Relaxed structures from a DFT study of the aqueous cleavage of the Si-Si bond of Si(OSiH3)(SiH3)2-SiH3 (a cluster model of silicon under its native oxide) by HF2⁻; 3 further explicit waters

They can include metastable forms and fragments. Learned potentials proposed many of the starting structures.

The reactants' complex (2 F, 19 H, 4 O and 5 Si atoms, charge -1, singlet), relaxed in B3LYP-D4 in a continuum of water:
30
pbc="F F F"
Si 0.504 -0.01 2.253
O -0.195 -0.43 0.807
Si 0.042 -1.606 -0.369
Si 0.512 -3.674 0.659
Si 1.888 -1.04 -1.72
Si -1.919 -1.838 -1.642
F 0.446 3.857 1.598
F -1.815 3.545 1.624
O -2.31 1.382 0.122
O -0.58 2.082 -1.999
O 1.672 2.654 -0.428
H 1.815 0.635 2.011
H -0.417 0.924 2.933
H 0.699 -1.235 3.066
H -0.549 -4.043 1.634
H 0.576 -4.715 -0.401
H 1.817 -3.642 1.371
H 2.44 -2.284 -2.321
H 1.536 -0.101 -2.814
H 2.939 -0.415 -0.872
H -2.202 -0.636 -2.465
H -1.723 -3.002 -2.547
H -3.085 -2.107 -0.76
H -0.689 3.703 1.616
H -2.178 2.174 0.696
H -1.663 0.732 0.454
H 0.238 2.238 -1.477
H -1.249 1.846 -1.319
H 1.25 3.081 0.359
H 2.199 1.925 -0.068

The products' complex (2 F, 19 H, 4 O and 5 Si atoms, charge -1, singlet), relaxed in B3LYP-D4 in a continuum of water:
30
pbc="F F F"
Si -1.342 0.731 2.394
O -0.309 0.172 1.228
Si 1.304 0.595 0.907
Si 1.726 2.292 -0.67
Si 2.967 -0.583 2.088
Si -2.233 1.118 -1.474
F 1.235 1.869 2.145
F 1.381 -0.68 -0.327
O -1.384 -2.726 -2.371
O -1.076 -2.375 0.331
O 0.992 -1.356 -2.964
H -1.626 2.177 2.255
H -0.824 0.455 3.756
H -2.607 -0.02 2.206
H 2.987 3.01 -0.317
H 0.643 3.318 -0.65
H 1.874 1.836 -2.08
H 2.573 -2.01 2.28
H 4.244 -0.603 1.315
H 3.293 -0.035 3.436
H -3.038 1.577 -2.634
H -2.24 2.176 -0.435
H -0.847 0.858 -1.919
H -0.76 -1.477 0.581
H -2.181 -2.255 -2.656
H -2.835 -0.12 -0.927
H -1.334 -2.576 -1.393
H -1.91 -2.486 0.811
H 0.143 -1.841 -2.858
H 1.181 -1.04 -2.059

An intermediate (2 F, 19 H, 4 O and 5 Si atoms, charge -1, singlet), relaxed in B3LYP-D4 in a continuum of water:
30
pbc="F F F"
Si 3.31 0.386 0.243
O 1.803 -0.171 -0.06
Si 0.294 -0.471 0.92
Si -0.382 1.781 0.901
Si -0.178 -2.306 -0.468
Si 1.234 -1.17 2.959
F -3.018 2.72 -2.821
F -1.415 -0.733 1.79
O -3.229 -0.481 -0.15
O 0.655 0.797 -2.383
O -2.078 0.526 -2.421
H 3.779 1.18 -0.923
H 4.27 -0.727 0.466
H 3.328 1.259 1.449
H -1.668 2.021 0.193
H 0.631 2.69 0.292
H -0.586 2.246 2.305
H -0.282 -1.954 -1.911
H -1.405 -3.069 -0.109
H 0.968 -3.257 -0.357
H 0.862 -0.26 4.08
H 0.733 -2.526 3.323
H 2.724 -1.252 2.943
H -2.619 1.803 -2.639
H -2.621 -0.606 0.619
H -3.609 -1.356 -0.317
H 0.884 1.737 -2.425
H 1.138 0.453 -1.593
H -2.428 0.149 -1.573
H -1.093 0.591 -2.333

An intermediate (2 F, 19 H, 4 O and 5 Si atoms, charge -1, singlet), relaxed in B3LYP-D4 in a continuum of water:
30
pbc="F F F"
Si -0.208 2.821 -0.63
O -0.893 1.457 0.031
Si -1.976 0.272 -0.372
Si -1.293 -1.856 0.363
Si -2.694 0.462 -2.608
Si 1.328 -0.618 -2.131
F -3.292 0.646 0.549
F 3.034 -2.003 1.92
O 0.889 -1.445 3.555
O 2.821 0.051 0.742
O 0.841 1.038 2.318
H 0.675 3.404 0.402
H 0.57 2.467 -1.837
H -1.282 3.776 -0.991
H 0.17 -1.929 0.577
H -1.986 -2.209 1.632
H -1.689 -2.843 -0.674
H -2.62 -0.857 -3.284
H -4.105 0.938 -2.658
H -1.85 1.443 -3.338
H 1.34 0.051 -3.504
H 1.237 -2.058 -2.634
H -0.183 -0.456 -1.89
H 2.958 -1.095 1.361
H 1.672 -1.75 3.046
H 1.194 -1.39 4.473
H 2.421 -0.121 -0.177
H 2.106 0.513 1.261
H 0.724 0.185 2.799
H 0.09 1.106 1.7
